DFT results

According to r2SCAN, CaPd3Bi2 (C2/m) has a C<sub>44</sub> of 13.3 GPa, a C<sub>55</sub> of 17.9 GPa, a C<sub>66</sub> of 12.4 GPa, a C<sub>15</sub> of -7.4 GPa, a C<sub>25</sub> of -17.2 GPa and a C<sub>35</sub> of 7.2 GPa.
At the r²SCAN+U level, Al1 O3 V1 (P1) shows a C<sub>44</sub> of 103 GPa, a C<sub>55</sub> of 99.5 GPa, a C<sub>66</sub> of 68.0 GPa, a C<sub>14</sub> of -4.6 GPa, a C<sub>15</sub> of -1.7 GPa and a C<sub>16</sub> of 0.5 GPa.
At the r2SCAN level, La2 O12 W3 (C2/c) shows a C<sub>46</sub> of -4.1 GPa.
According to r2SCAN, TaW (P4/nmm) has a C<sub>11</sub> of 417 GPa, a C<sub>12</sub> of 187 GPa, a C<sub>13</sub> of 179 GPa, a C<sub>33</sub> of 374 GPa, a C<sub>44</sub> of 96.3 GPa and a C<sub>66</sub> of 101 GPa.
According to r²SCAN+rVV10, Ag1 Bi1 Se3 Sr1 (P2<sub>1</sub>/m) has a C<sub>11</sub> of 54.8 GPa, a C<sub>12</sub> of 31.6 GPa, a C<sub>13</sub> of 33.6 GPa, a C<sub>22</sub> of 93.6 GPa, a C<sub>23</sub> of 30.6 GPa and a C<sub>33</sub> of 84.3 GPa.
At the r2SCAN level, Al1 Cu3 Se4 (I-42m) shows a C<sub>11</sub> of 83.9 GPa, a C<sub>12</sub> of 69.9 GPa, a C<sub>13</sub> of 65.4 GPa, a C<sub>33</sub> of 94.4 GPa, a C<sub>44</sub> of 28.2 GPa and a C<sub>66</sub> of 28.6 GPa.
According to r2SCAN, Bi2 Mo4 O16 Sr1 (C2/c) has a C<sub>46</sub> of 3.3 GPa.
According to r2SCAN, Tb3Cu4Ge4 (Immm) has a C<sub>44</sub> of 65.8 GPa, a C<sub>55</sub> of 72.6 GPa and a C<sub>66</sub> of 91.0 GPa.
According to r²SCAN+U, Ca1 Fe1 La1 O6 Sn1 (Pc) has a C<sub>44</sub> of 97.2 GPa, a C<sub>55</sub> of 83.9 GPa, a C<sub>66</sub> of 75.5 GPa, a C<sub>15</sub> of 1.9 GPa, a C<sub>25</sub> of 3.1 GPa and a C<sub>35</sub> of -4.2 GPa.
According to r2SCAN, In1 Ni2 Y1 (Pmma) has a C<sub>11</sub> of 180 GPa, a C<sub>12</sub> of 72.2 GPa, a C<sub>13</sub> of 39.7 GPa, a C<sub>22</sub> of 166 GPa, a C<sub>23</sub> of 82.1 GPa and a C<sub>33</sub> of 159 GPa.
At the r2SCAN level, Ca2ScPt7Ge3 (I-4m2) shows a C<sub>11</sub> of 196 GPa, a C<sub>12</sub> of 112 GPa, a C<sub>13</sub> of 115 GPa, a C<sub>33</sub> of 184 GPa, a C<sub>44</sub> of 42.9 GPa and a C<sub>66</sub> of 68.0 GPa.
According to r2SCAN, Ir3 Se8 (R-3) has a C<sub>15</sub> of 0.6 GPa.
According to r2SCAN, Ca1 Cu1 S1 Sc1 Te2 (Cmcm) has a C<sub>11</sub> of 111 GPa, a C<sub>12</sub> of 30.6 GPa, a C<sub>13</sub> of 28.0 GPa, a C<sub>22</sub> of 93.2 GPa, a C<sub>23</sub> of 33.2 GPa and a C<sub>33</sub> of 108 GPa.
At the r2SCAN level, Ti5As3 (Pnma) shows a C<sub>11</sub> of 201 GPa, a C<sub>12</sub> of 128 GPa, a C<sub>13</sub> of 94.5 GPa, a C<sub>22</sub> of 228 GPa, a C<sub>23</sub> of 100 GPa and a C<sub>33</sub> of 227 GPa.
According to r2SCAN, Ca1 La1 S2 (P4/mmm) has a C<sub>11</sub> of 128 GPa, a C<sub>12</sub> of 68.9 GPa, a C<sub>13</sub> of 24.3 GPa, a C<sub>33</sub> of 167 GPa, a C<sub>44</sub> of 30.6 GPa and a C<sub>66</sub> of 75.7 GPa.
According to r2SCAN, Ca3 Mg1 O4 (Pmmm) has a C<sub>11</sub> of 243 GPa, a C<sub>12</sub> of 63.6 GPa, a C<sub>13</sub> of 67.2 GPa, a C<sub>22</sub> of 239 GPa, a C<sub>23</sub> of 66.8 GPa and a C<sub>33</sub> of 248 GPa.
According to r2SCAN, Ba1 Bi1 Ga1 O4 (P2<sub>1</sub>/m) has a C<sub>46</sub> of -3.9 GPa.
At the r²SCAN+rVV10 level, C6H11ClNO2Rh (P-1) shows a C<sub>24</sub> of 0.6 GPa, a C<sub>25</sub> of -0.2 GPa, a C<sub>26</sub> of -2.7 GPa, a C<sub>34</sub> of -2.2 GPa, a C<sub>35</sub> of -1.3 GPa and a C<sub>36</sub> of 1.1 GPa.
According to r²SCAN+rVV10, InSb2S4Cl (C2/m) has a C<sub>11</sub> of 49.5 GPa, a C<sub>12</sub> of 29.5 GPa, a C<sub>13</sub> of 23.4 GPa, a C<sub>22</sub> of 97.6 GPa, a C<sub>23</sub> of 21.0 GPa and a C<sub>33</sub> of 45.8 GPa.
At the r²SCAN+rVV10 level, Au1 Bi1 K2 (Cmcm) shows a C<sub>44</sub> of 16.2 GPa, a C<sub>55</sub> of 6.8 GPa and a C<sub>66</sub> of 3.6 GPa.
At the r²SCAN+rVV10 level, C10H7F2MnO2 (P-1) shows a C<sub>44</sub> of 5.9 GPa, a C<sub>55</sub> of 6.6 GPa, a C<sub>66</sub> of 6.6 GPa, a C<sub>14</sub> of -0.7 GPa, a C<sub>15</sub> of 0.9 GPa and a C<sub>16</sub> of 0.4 GPa.
According to r2SCAN, Cu1 Nb1 Zr2 (P4/mmm) has a C<sub>11</sub> of 144 GPa, a C<sub>12</sub> of 139 GPa, a C<sub>13</sub> of 95.0 GPa, a C<sub>33</sub> of 133 GPa, a C<sub>44</sub> of 53.0 GPa and a C<sub>66</sub> of 46.0 GPa.
At the r2SCAN level, I6 In1 O18 Rb3 (P-1) shows a C<sub>45</sub> of 4.6 GPa, a C<sub>46</sub> of 0.1 GPa and a C<sub>56</sub> of -1.0 GPa.
According to r2SCAN, Sc6Mg5Ge (Cmmm) has a C<sub>44</sub> of 61.5 GPa, a C<sub>55</sub> of 59.3 GPa and a C<sub>66</sub> of 10.9 GPa.
According to r2SCAN, ZnGeN2 (P21/c) has a C<sub>44</sub> of 91.1 GPa, a C<sub>55</sub> of 75.0 GPa, a C<sub>66</sub> of 71.6 GPa, a C<sub>15</sub> of 3.9 GPa, a C<sub>25</sub> of 1.5 GPa and a C<sub>35</sub> of 0.7 GPa.
At the r2SCAN level, Al1 Ga1 Zr4 (P4/mcc) shows a C<sub>11</sub> of 149 GPa, a C<sub>12</sub> of 85.6 GPa, a C<sub>13</sub> of 82.7 GPa, a C<sub>33</sub> of 178 GPa, a C<sub>44</sub> of 81.6 GPa and a C<sub>66</sub> of 56.0 GPa.
At the r2SCAN level, Mo3 Ta2 Ti1 (P4/mmm) shows a C<sub>11</sub> of 319 GPa, a C<sub>12</sub> of 160 GPa, a C<sub>13</sub> of 172 GPa, a C<sub>33</sub> of 297 GPa, a C<sub>44</sub> of 28.6 GPa and a C<sub>66</sub> of 40.2 GPa.
At the r²SCAN+rVV10 level, As3 La6 Sb1 Te2 (C2/m) shows a C<sub>11</sub> of 150 GPa, a C<sub>12</sub> of 21.7 GPa, a C<sub>13</sub> of 26.8 GPa, a C<sub>22</sub> of 114 GPa, a C<sub>23</sub> of 62.7 GPa and a C<sub>33</sub> of 108 GPa.
At the r²SCAN+rVV10 level, F2 O2 Pd1 (P-1) shows a C<sub>45</sub> of 5.3 GPa, a C<sub>46</sub> of -2.9 GPa and a C<sub>56</sub> of -3.2 GPa.
According to r²SCAN+rVV10, As2 Ba2 Ge1 (P2<sub>1</sub>/c) has a C<sub>46</sub> of -5.3 GPa.
At the r²SCAN+U level, Fe1 La2 Mg1 O6 (C2/m) shows a C<sub>44</sub> of 76.4 GPa, a C<sub>55</sub> of 80.5 GPa, a C<sub>66</sub> of 48.5 GPa, a C<sub>15</sub> of -26.5 GPa, a C<sub>25</sub> of -4.9 GPa and a C<sub>35</sub> of -13.2 GPa.
At the r2SCAN level, apatite-type Sr<sub>5</sub>V<sub>3</sub>O<sub>12</sub>F shows a C<sub>11</sub> of 119 GPa, a C<sub>12</sub> of 47.2 GPa, a C<sub>13</sub> of 51.2 GPa, a C<sub>33</sub> of 152 GPa and a C<sub>44</sub> of 28.7 GPa.